Calculated properties

With rev-vdW-DF2//r2SCAN+rVV10, we obtain for the reaction SiH4(g) + Cl* → H* + SiH3Cl(g) (exchange with a surface group; the two bonds swap partners) at a surface Si atom on Cl/Si(001)-(2×1) with one subsurface P atom under the active site (2.36 nm² simulation cell) (remark: not checked against measurements) an adsorption energy before reaction (negative if bound) of -0.13 eV, a reaction energy (from the separated reactants to the separated products) of 0.02 eV and a reaction energy (from the separated reactants to the adsorbed products, before desorption) of 0.23 eV.
With transition-state theory on rev-vdW-DF2//r2SCAN+rVV10 (no better than guessing on published processes), we obtain for the initial uptake of Mo(C6H6)2 after the inhibitor acetic acid (100 Pa; a full layer wherever it stays) on clean TiN(100) vs. a-Al2O3 with 7.2 OH/nm² (precursor supplied at 10 Pa) (remark: this method missed its lab check on sticking probabilities; first steps on ideal surfaces, not a film's selectivity; one patch of a glass that a learned potential made; the slab has a lower form; this approach missed its lab check on selectivity; uptake on Al2O3 is rough; uptake on TiN(100) is rough) a log10 of the uptake rate on TiN(100) over that on Al2O3 (150 °C) of -28.1, a log10 of the uptake rate on TiN(100) over that on Al2O3 (250 °C) of -23.1 and a log10 of the uptake rate on TiN(100) over that on Al2O3 (350 °C) of -19.6.